Computed values

r2SCAN predicts that mullite-type Bi₂Ga₄O₉ has an elastic constant (C11) of 144 GPa, an elastic constant (C12) of 77.4 GPa, an elastic constant (C13) of 60.5 GPa, an elastic constant (C22) of 164 GPa, an elastic constant (C23) of 70.2 GPa and an elastic constant (C33) of 222 GPa. r2SCAN gives cubic V₆PdPt (space group Pm-3) a log moment slope with log volume of 5.01 and a hydrostatic bulk modulus of 198 GPa. r2SCAN predicts that cubic CaAg₄Sn₁₂ (space group Im-3) has a mean Bader charge (Ca) of 1.45 e, a mean Bader charge (Ag) of -0.57 e and a mean Bader charge (Sn) of 0.07 e. r2SCAN gives CaMg6Zr (space group P-6m2) a calculated band gap of 0.00 eV. r2SCAN predicts that VGa (space group P21/m) has a mean Bader basin volume (V) of 12.1 Å³ and a mean Bader basin volume (Ga) of 16.6 Å³. r2SCAN predicts that monoclinic Ba₆Au₂O (space group P2₁/c) has a volume of 38.8 Å³/atom. r2SCAN gives tetragonal SrAcNpN₄ (space group I4mm) an energy of formation of -1.26 eV/atom. r2SCAN predicts that rhombohedral Fe₄NiGe₂ (space group R-3m) has an energy of formation of -0.06 eV/atom. r2SCAN predicts that cubic Sc₂PtAg (space group Fm-3m) has a shear modulus of 39.3 GPa, a Young's modulus of 106 GPa, a Poisson ratio of 0.35, a density of 8.78 g/cm³, a hydrostatic bulk modulus of 121 GPa and a universal anisotropy index of 0.17. r2SCAN+rVV10 predicts that triclinic Tl₂CN₂ (thallium carbodiimide) (space group P-1) has a hole mass (at 18° from [1−10]) of 0.44 m_e, a hole mass (at 11° from [11−1]) of 0.79 m_e and a hole mass (at 24° from [111]) of 1.6 m_e. HSE06 gives CuS2BrO8 (space group C2/m) a sizes of the largest moments within atomic spheres (Cu) of 0.80 μB, a sizes of the largest moments within atomic spheres (Br) of 0.21 μB and a sizes of the largest moments within atomic spheres (O) of 0.15 μB. r2SCAN+rVV10 predicts that hexagonal ScH₂I₃ (space group P6₃/mmc) has an energy above hull of 50 meV/atom, a cohesive energy of 3.12 eV/atom, a density of 3.57 g/cm³ and a formation energy with spin-orbit coupling of -0.898 eV/atom.